We ran r2SCAN meta-GGA on Sc2Cu3Zn (P-3m1) and found that its ρ is 6.232 g/cc, its average nearest-neighbor distance ⟨dNN⟩ is 2.663 Å, its unit-cell parameter a is 4.418 Å, its unit-cell parameter c is 5.453 Å and its Cu-site bond length averaged over the 8 nearest neighbours is 2.717 Å.

We ran AM05 on Hf4PtZn (Cmmm) and found that its mean density of states in a window of roughly ±0.2 eV centred on EF is 0.637 states/eV per atom.

We ran r2SCAN meta-GGA on Bi₂Zn₂NaRb (No. 164) and found that its cell volume per atom is 31 Å^3/atom.

We ran r2SCAN+D3(BJ)-ATM on TiHf₂Te₆ (No. 164) and found that its mean density of states in a window of roughly ±0.2 eV centred on EF is 0.288 states/eV per atom.

When SrMn2Cl6 (P-31m) is calculated with HSE06 hybrid DFT (remark: without LO-TO splitting), the highest optical phonon frequency at Γ is 250 cm⁻¹.

We ran TM on AlNbO4 (I41md) (+0.75% shear strain between [001] and [100]) and found that its calculated electronic band gap is 2.2 eV.

We ran r2SCAN meta-GGA on HfNb2O4 (I41/amd) and found that its formation energy is -2.4 eV/atom.

We ran DFT (PBEsol) on CaWO4 (P2/c) (-1.6% biaxial strain in the (100) plane) and found that its calculated smallest valence-to-conduction band gap at the same k-point is 3.668 eV.

We ran r2SCAN+D3(BJ)-ATM on PdLiCsF₆ (No. 149) (remark: without LO-TO splitting) and found that its highest optical phonon frequency at Γ is 609 cm⁻¹.

When ZnSrP (No. 12) is calculated with PET-OMat-S (machine-learned potential), the bulk modulus B0 is 48 GPa.

When HgNi₇ (No. 225) is calculated with r2SCAN meta-GGA, the lowest optical phonon frequency at Γ (imaginary shown as negative) is 85.63 cm⁻¹.

When CdZnMg₂Te₄ (No. 6) (+2.4% biaxial strain in the (001) plane) is calculated with OFR2, the cell volume per atom is 33 Å^3/atom.

We ran MACE-MPA-0 (machine-learned potential) on Al₄Hf₂La (No. 139) and found that its G_Hill is 28.09 GPa, its isotropic Young's modulus in the Voigt–Reuss–Hill (VRH) scheme is 75.81 GPa, its elastic constant C11 is 142.6 GPa, its elastic constant C12 is 57.91 GPa, its elastic constant C13 is 56.15 GPa and its elastic constant C33 is 129.7 GPa.

When chalcopyrite LiInTe2 (I-42d) (+2.4% biaxial strain in the (110) plane, other dimensions held) is calculated with r2SCAN meta-GGA (remark: without LO-TO splitting), the highest optical phonon frequency at Γ is 287 cm⁻¹.

We ran SevenNet-0 (machine-learned potential) on InAsO₄ (No. 65) and found that its bulk modulus B0 is 175 GPa.

When Zn₂Cd₂MgTe₅ (No. 160) is calculated with r2SCAN+D3(BJ), the calculated smallest valence-to-conduction band gap at the same k-point is 1.486 eV.